Formula; Symmetry; Case; Method; Result
AlVO3; R3c, #161; start: HSE06; spin-polarised G0W0 from HSE06 (with r²SCAN+U's spin-orbit coupling added); "Eg (HSE06+G0W0+SOC) 3.59 eV; conduction-band-edge exchange splitting ΔEex (G₀W₀/HSE06 + SOC) 1.02 eV; E(lowest empty d) − E_CBM (G₀W₀/HSE06 + SOC) 0.00 eV"
Mg2FeH6; Fm-3m, #225; (331) surface, no spin; r²SCAN; surface energy per unit area 0.9 J/m^2